Co2Ge3Pt2Si in Pm was studied in DFT (PBE), where its ⟨d⟩ from the Co site to its 10 NNs equals 2.650 Å.

Within r2SCAN meta-GGA, Co4Ge3Si in Pm is found to have a ⟨d⟩ from the Co site to its 10 NNs of 2.543 Å.

CoGe2Pt3Si2 in Pm was studied in DFT (PBEsol), where its ⟨d⟩ from the Co site to its 10 NNs equals 2.583 Å.